Simulation summary

## cubic Ba1 Ce1 Na1 O6 Sb1 (F-43m), uniaxially strained by -1.5% along [111], zero transverse strain
DFT-PBEsol results
calculated band-gap energy: 2.15 eV

## rhombohedral ordered K$_{0.5}$Na$_{0.5}$NbO$_{3}$ (R3m), shear strain of +2.4% between the [0001] and [1-100] directions
DFT-PBE results
calculated band-gap energy: 2.34 eV

## SnCdSeTe (R3m), on the lattice of SnGeSeTe
DFT-PBEsol results
calculated band-gap energy: 0.00 eV

## monoclinic In1 N6 Sc5 (C2/m), ε$_{biax}$ = +1% in the (100) plane
DFT-HSE06 results
calculated band-gap energy: 1.51 eV

## rutile TiO$_{2}$ (P4$_{2}$/mnm)
GW (G0W0 from PBE) results
calculated band-gap energy: 3.18 eV
expt.: band gap 3.0 eV (rutile, bulk)

## monoclinic Au2 P3 (C2/m), uniaxially strained by +4.5% along [001], zero transverse strain
WC results
remark: doubtful: so small a gap may close between the k-points
calculated band-gap energy: 0.04 eV

## tetragonal K1 Mg1 Sb1 (P4/nmm)
DFT-HSE06 results
calculated band-gap energy: 1.92 eV

## BaSrTiZrO6 (F-43m), -2.4% biaxial strain in the (001) plane
DFT-HSE06 results
calculated band-gap energy: 3.95 eV